Calculated properties

With rev-vdW-DF2, we obtain for GeGa2Te4 (No. 166) (+1.5% strain applied along the [0001] axis) a mean lateral strain ε_lat of -0.285 %.
With GGA-PBE, we obtain for Ti3SeS2 (No. 187) (-0.5% strain applied along the [0001] axis) a mean lateral strain ε_lat of 0.149 %.
Calculations on AlInNSb (No. 160) (-1.5% strain applied along the [1-100] axis) with GGA-PBE yield a mean lateral strain ε_lat of 0.597 %.
With GGA-PBE, we obtain for WTiLi2O6 (No. 146) (-2.25% strain applied along the [0001] axis) a mean lateral strain ε_lat of 0.561 %.
Calculations on ZnCdMg6O8 (No. 123) (+1% strain applied along the [001] axis) with GGA-PBEsol yield a mean lateral strain ε_lat of -0.274 %.
Calculations on AgCuAl (P3m1) (-2.4% uniaxial strain along [0001]) with GGA-PBEsol yield a mean lateral strain ε_lat of 0.786 %.
With GGA-PBEsol, we obtain for MgZnO2 (R-3m) (-0.75% uniaxial strain along [0001]) a mean lateral strain ε_lat of 0.183 %.
Calculations on TcOsO6 (No. 123) (+1.5% strain applied along the [001] axis) with GGA-PBEsol yield a mean lateral strain ε_lat of -0.138 %.
Calculations on Ta3Si (P42/n) (-1.6% uniaxial strain along [001]) with r²SCAN yield a mean lateral strain ε_lat of 0.476 %.
With GGA-PBE, we obtain for AlInO3 (No. 160) (+0.8% strain applied along the [0001] axis) a mean lateral strain ε_lat of -0.222 %.
Calculations on LiMg2 (P63/mmc) (-2% uniaxial strain along [0001]) with GGA-PBE yield a mean lateral strain ε_lat of 0.274 %.
Calculations on SrBaHf2O6 (P4/mmm) (-0.5% uniaxial strain along [110]) with DFT-LDA yield a mean lateral strain ε_lat of 0.137 %.
Calculations on Ti2NbMoN4 (P3m1) (+0.5% uniaxial strain along [1-100]) with GGA-PBE yield a mean lateral strain ε_lat of -0.134 %.
Calculations on Zn4CdS5 (No. 160) (+0.75% strain applied along the [0001] axis) with GGA-PBEsol yield a mean lateral strain ε_lat of -0.205 %.
With GGA-PBEsol, we obtain for Zn3SSe2 (No. 156) (+1% strain applied along the [1-100] axis) a mean lateral strain ε_lat of -0.295 %.
Calculations on PdPt2Co3 (No. 123) (+0.8% strain applied along the [110] axis) with GGA-PBEsol yield a mean lateral strain ε_lat of -0.283 %.